{"compound": "H out-diffusion at the Rh(100) surface", "system": "the most weakly bound atom of an adsorbed layer of 10.4 H atoms/nm² (6 per cell), with the others left on the surface, from its most stable site 2.15 to 4.3 Å deep to that up to 2.15 Å deep", "method": "RPBE on rescaled rev-vdW-DF2 geometries", "remark": "not checked against measurements; the saddle leads to a state with another adatom moved", "overall barrier (without zero-point energy) [eV]": 0.42}
{"compound": "GaAs (gallium(III) arsenide)", "space_group": "F-43m", "system": "ordered alloy formed by replacing 1 out of every 8 As atoms with Sb, neutral Ga8As7Sb cell of symmetry F-43m, in tension along [111], other stresses relaxed", "method": "DFT (r2SCAN)", "distance between the Ga-As neighbours that the load stretches most (at 12.5% tensile strain) [Å]": 2.799, "distance between the Ga-As neighbours that the load stretches most (at 15% tensile strain) [Å]": 2.917, "distance between the Ga-As neighbours that the load stretches most (at 16.2% tensile strain) [Å]": 2.981, "distance between the Ga-As neighbours that the load stretches most (at 17.5% tensile strain) [Å]": 3.065}
{"compound": "WC", "space_group": "P-6m2", "system": "P migration by the interstitial mechanism, at rest P takes a site of C and pushes that atom out", "method": "r2SCAN+rVV10 on rescaled r2SCAN geometries", "remark": "not checked against measurements; the small cell strains the interstitial, raising its energy; the small cell strains the saddle, raising its energy; the barrier within one plane is at rougher settings; one hop wasn't confirmed by a DFT saddle, so a barrier may be higher", "migration barrier for diffusion within the (001) plane (without zero-point energy) [eV]": 2.24, "migration barrier for diffusion within the (001) plane (with zero-point energy from r2SCAN) [eV]": 2.22}
{"compound": "the reaction CHNC* → CH* + CN* on Al/Ru-terminated RuAl(110)", "method": "r2SCAN+rVV10//rev-vdW-DF2", "remark": "not checked against measurements; the slab's lower magnetic state isn't used", "reaction energy (each species adsorbed separately) [eV]": -1.20}
{"compound": "isolated slab with 6 metal-atom layers built from bulk ferroelectric Pca21 ZrO2 in the (111) orientation", "system": "polar axis c, with 1 × (OH⁻ added on the positive face and H⁺ added on the negative face), doped with 1 La for Zr and 1 interstitial H per 46 Å² cell, dopants in the outermost cation layer at the polarization's positive face", "method": "PBEsol on r2SCAN+rVV10 geometries", "remark": "not checked against measurements; sensitive to the arrangement of H", "change on doping in the vacuum-level step (polarization's positive face minus polarization's negative face) [eV]": -0.61}
{"compound": "the reaction HCO* → CH* + O* on Sc/Si-terminated ScSi(010) (axes c < a < b)", "method": "optB88-vdW//rev-vdW-DF2", "remark": "not checked against measurements", "reaction energy (each species adsorbed separately) [eV]": -0.99}
{"compound": "monoclinic ZrO2", "space_group": "P21/c", "system": "Te on O's site, charge -1, spin 1/2, on the O site with 3 Zr at a mean 2.09 Å, about C1 symmetry, nucleus: Te with 4 Zr at 2.60 to 2.93 Å and 5 O at 2.71 to 2.99 Å, part of the defect, 2.6 Å from the atom with the most spin", "method": "DD-PBE0 on HSE06 geometries", "remark": "the isotropic part lacks core polarization", "isotropic ¹²⁵Te hyperfine coupling a [MHz]": 78.8, "axial ¹²⁵Te hyperfine coupling b (A∥ = a + 2b) [MHz]": 4.54}
{"compound": "amorphous indium zinc oxide with an atomic In:Zn ratio of 5:1", "system": "In atom (neighbours O at 2.15, 2.17, 2.21, 2.25 and 2.30 Å; H at 1.88 Å; nearest metal In at 3.07 Å; 1.88 Å from the defect) at an O vacancy holding one H (charge +1; as H on metal; the missing O was bonded to 3 In; nearest metals In at 1.9 Å, In at 2.0 Å, In at 2.1 Å, Zn at 3.5 Å and In at 3.5 Å)", "method": "DFT (r2SCAN)", "remark": "such values missed their lab check, which had only other elements; a learned potential made the glass", "quadrupole coupling C_Q of ¹¹⁵In [MHz]": -137, "field-gradient asymmetry η": 0.34}